DFT results

Q: What does r2SCAN give for monoclinic Zr₂ON₂ (C2/m)?
A: The energy of formation is -2.35 eV/atom.

Q: What does r2SCAN give for orthorhombic Sr₂PF (Pmmn)?
A: The energy of formation is -2.36 eV/atom.

Q: What does r2SCAN+rVV10 give for layered MoLiO₂ (R3̄m)?
A: The energy of formation is -2.05 eV/atom.

Q: What does r2SCAN give for tetragonal Ag₃Ta (I4/mmm) (spin-paired calculation)?
A: The energy of formation is 0.49 eV/atom.